crystal & space group & system & method & result \\
\hline
B2 Ti2 W1 & P4/mbm, No. 127 & (3 0 1) surface & DFT-r2SCAN & workfunction 4.03 eV \\
O4 Sn1 Ti1 & P$\bar{4}$2$_1$m, No. 113 & - & DFT-HSE06 & computed band gap E$_g$ 3.53 eV \\
Heusler ScPd$_2$In & Fm$\bar{3}$m, No. 225 & - & DFT-r2SCAN & heat of formation -0.88 eV per atom \\
Ca3 P1 Sb1 & Pm$\bar{3}$m, No. 221 & - & r2SCAN+rVV10 & computed band gap E$_g$ 1.00 eV \\
Sn4 Tc1 Zn1 & I4/mcm, No. 140 & (1 1 0) surface & DFT-r2SCAN & surface energy per unit area 0.91 J/m² \\
stannite Cu$_2$HgGeS$_4$ & - & - & phonons at Γ and the response to a field (r2SCAN) & static permittivity entered in the AMSET transport calculation 15.3; effective phonon energy for polar optical scattering 20 meV \\
CdMnGa4S8 & P-4 & - & r2SCAN+rVV10 & mass density 3.80 g cm⁻³; E$_{hull}$ (compound itself excluded from the hull) 2 meV per atom; E$_{coh}$ 3.84 eV per atom \\
Sc3Pd5 & Cmmm & - & DFT-r2SCAN & mass density 8.26 g cm⁻³; E$_{hull}$ (compound itself excluded from the hull) 22 meV per atom; E$_{coh}$ 4.97 eV per atom; total density of states (TDOS) at E$_F$ 0.51 per eV per atom \\
Gd6FeBi2 & P-62m & (10-10) surface & DFT-r2SCAN & workfunction 3.25 eV \\
Ca3 N1 Sb1 & Pm$\bar{3}$m, No. 221 & - & r2SCAN+rVV10 & computed E$_P$ at the smallest direct gap 1.69 eV \\
Ce1 O3 Rb2 & C2/m, No. 12 & - & DFT-r2SCAN & heat of formation -2.56 eV per atom \\
O1 Sc5 & C2/c, No. 15 & - & r2SCAN, with independent particles & extinction coefficient k of the film at 193 nm 1.66; n$_{film}$(193 nm) 1.16 \\